Calculated properties

InGa$_5$Te$_6$, 2D form, in-plane ε$_{xx}$ = ε$_{yy}$ = -2.4% by DFT (LDA) -> mean electron mass 0.41 m_e